First-principles data

We ran r²SCAN on HSE06 geometries on a missing oxygen atom neighboring fluorine replacing oxygen (VO–FO) in monoclinic zirconium oxide [P2₁/c] (charge 0, spin 1/2, on the O site with 4 Zr at a mean 2.21 Å and the O site with 3 Zr at a mean 2.09 Å, about C1 symmetry, nucleus: Zr with 5 O at 2.11 to 2.23 Å and 1 F at 2.23 Å, with the most spin) (remark: hardly checked against measurements for such a metal; the orbital term is left out, and may be large; the isotropic part lacks core polarization; in a test radical the isotropic part was over 25% off the all-electron value) and found that its b(⁹¹Zr) (axial hf coupling, A∥ = a + 2b) is -9.88 MHz.
We ran HSE06 on fluorine replacing oxygen (FO) in ordered Hf₀.₅Zr₀.₅O₂ [Pc] (polar orthorhombic phase, Hf and Zr in alternate (001) planes, charge 0, spin 1/2, on the O site with 1 Hf and 2 Zr at a mean 2.11 Å, about C1 symmetry, nucleus: Zr with 6 O at 2.11 to 2.39 Å and 1 F at 2.20 Å, with the most spin) (remark: hardly checked against measurements for such a metal; the orbital term is left out, and may be large; the isotropic part lacks core polarization) and found that its b(⁹¹Zr) (axial hf coupling, A∥ = a + 2b) is -13.5 MHz.